{"compound": "BiSb3SSeTe4", "space_group": "Cm", "method": "DFT (LDA)", "remark": "doubtful: it includes the strain energy of another functional's geometry", "mixing energy relative to Sb4SSeTe4 and Bi4SSeTe4 in the Cm structure [meV/atom]": 4.165}
{"compound": "Bi3SbSSeTe4", "space_group": "Cm", "method": "HSE06+D3(BJ)", "remark": "doubtful: it includes the strain energy of another functional's geometry", "mixing energy relative to Sb4SSeTe4 and Bi4SSeTe4 in the Cm structure [meV/atom]": 8.923}